A sheet of platinum nickel oxide Pt3NiO8 in #166 (1 monolayer) was studied in vdW-DF2, where its mean electron mass equals 3.76 electron masses.

Substitutional F on the O site (F_O) in Ca4AsBiO in #107 (1/5 substitution) was studied in WC (remark: doubtful: it includes the strain energy of another functional's geometry), where its substitution energy equals 1.00 eV.

Within DFT-HSE06, the (010) facet of Y3RhPd2In2Sn in #38 (film 13.2 angstroms in thickness) is found to have a density of states within about 0.2 eV of the Fermi level of 0.506 states/eV per atom.

Mg4Se3S in R3m was studied in DFT-r2SCAN, where its bulk modulus equals 38 GPa.

Within DFT-HSE06, a (010) film of FrNa2Bi (about 8 Å thick (on the ordered crystal's own axes), with Li for the outermost Na) is found to have a calculated smallest direct gap of 0.944 eV.

Within DFT-PBEsol, neutral interstitial N (N_i) in Zr4BN2 in #11 (28-atom host supercell) (remark: doubtful: it relaxed to a cell whose proportions differ from the given one's by over 8%) is found to have a density of states within about 0.4 eV of the Fermi level of 0.398 states/eV per atom.

The (001) facet of alpha-AgVO3 in #15 (film 7.9 angstroms in thickness) was studied in DFT-r2SCAN, where its mean distance to the nearest neighbour equals 1.798 Å, its distance between the film's outermost nuclei equals 7.722 Å and its shortest distance between two atoms equals 1.629 Å.

the Ce-Cu-Pt-In compound Ce4CuPt3In2 in #38 was studied in HSE12s (remark: doubtful: the average over energy may be far from the value at the Fermi level itself, and can even change the other way), where its density of states within about 0.4 eV of the Fermi level equals 0.951 states/eV per atom.

Within DFT-r2SCAN, neutral antisite Ru on the vanadium sublattice (Ru_V) in V-Ru-Co-Pt compound VRuCoPt in #47 (32-atom host supercell) is found to have a mean outward shift of the defect site's first shell of neighbours of 0.009 Å and a largest shift of a host atom of 0.037 Å.

Within DFT-r2SCAN, the (11-20) facet of Sc-Zn-Al compound Sc4Zn3Al in #166 (film 11.7 angstroms in thickness) is found to have a work function of 3.93 eV.

Within PET-OMat-S (machine-learned potential), the (11-20) facet of NaPdO6I in #149 (film 7.7 angstroms in thickness) is found to have a surface energy of 1.15 J/m².

Substitutional vanadium on the Ta site (site 2 of 2) in Ta2W3S8Se2 in #1 (1/4 substitution) was studied in HSE06+D3(BJ) (remark: doubtful: the average over energy may be far from the value at the Fermi level itself, and can even change the other way), where its density of states within about 0.4 eV of the Fermi level equals 0.133 states/eV per atom.

Within DFT-HSE06, Pt substituting for Ti in TiO2-II in Pbcn (1 in 8) is found to have a lattice constant a of 4.521 Å, a lattice constant b of 5.496 Å, a lattice constant c of 4.919 Å, a mean distance from the doped site to its 6 nearest neighbours of 1.992 Å and a change in volume per atom of 0.773 %.

Within DFT-r2SCAN, MgLaZnIn in F-43m is found to have an energy of formation of -0.40 eV per atom.

Within DFT-HSE06, the (111) surface of Cs2PoI6 in Fm-3m (6.8 Å film) is found to have an electron affinity of 3.72 eV.

A neutral Bi monovacancy (V_Bi) in Pt-Au-Bi compound PtAuBi2 in #166 (28-atom host supercell) was studied in AM05, where its density of states within about 0.4 eV of the Fermi level equals 0.496 states/eV per atom.